Computed values

We ran r²SCAN on Cr3PtN (space group P-4m2) and found that its Cr 3d PDOS at EF (states/eV/Cr atom) is 0.85, its Pt 5d PDOS at EF (states/eV/Pt atom) is 0.32 and its N 2p PDOS at EF (states/eV/N atom) is 0.25.
When IrCu2Zn (space group I-4m2) is calculated with r²SCAN, the imaginary dielectric function ε2 (interband only) at 0.5 eV is 40, the imaginary dielectric function ε2 (interband only) at 0.75 eV is 34, the imaginary dielectric function ε2 (interband only) at 1 eV is 37, the imaginary dielectric function ε2 (interband only) at 1.25 eV is 31, the imaginary dielectric function ε2 (interband only) at 1.5 eV is 22 and the imaginary dielectric function ε2 (interband only) at 2 eV is 21.
When TlBaVO4 (space group Pnma) is calculated with r²SCAN, the single-crystal elastic constant C11 is 89.9 GPa, the single-crystal elastic constant C12 is 34.9 GPa, the single-crystal elastic constant C13 is 35.8 GPa, the single-crystal elastic constant C22 is 84.9 GPa, the single-crystal elastic constant C23 is 38.1 GPa and the single-crystal elastic constant C33 is 87.7 GPa.
We ran r2SCAN+rVV10 on KZn2Br5 (space group P21/m) and found that its energy above the convex hull is 36 meV per atom, its atomisation energy per atom is 2.69 eV per atom and its D_calc is 3.87 g cm⁻³.